First-principles data

## NH3* → NH2* + H* step on an Rh(111) slab with 2.5 Me-amd per nm² already adsorbed, 1.57 nm² cell, Me-amd: N,N'-dimethylacetamidinate
r²SCAN+rVV10//rev-vdW-DF2 results
remark: the same calculation in rev-vdW-DF2 missed its lab check on clean surfaces' barriers; the slab's lower magnetic state isn't used; the clean surface's cell may differ in width
ΔETS relative to the clean surface (gas-phase reference for both): 0.22 eV

## scandium- and chlorine-doped TiO2 anatase (1 Sc in place of titanium and 1 Cl in place of oxygen in 16 formula units), lowest-energy config. found, stress = 0, SG Pm, ideal anatase axes a ≤ b
r²SCAN+rVV10 results
remark: this method missed its lab check; the cell is polar, so this may be a frozen ferroelectric's response
a-axis soft-mode frequency: 156 cm-1
soft phonon frequency for polarization along b: 63 cm-1
soft TO mode frequency for E ∥ c: 338 cm-1
soft-mode fraction of the ionic dielectric constant along a: 0.12
Δε_soft/ε_ion along b: 0.13
soft-mode dielectric strength normalised to the sum over all polar phonons (E ∥ c): 0.12